Simulation summary

Compound	Symmetry	Method	Average volume per atom [Å3/atom]
cubic HNZr	No. 216	rev-vdW-DF2	10.4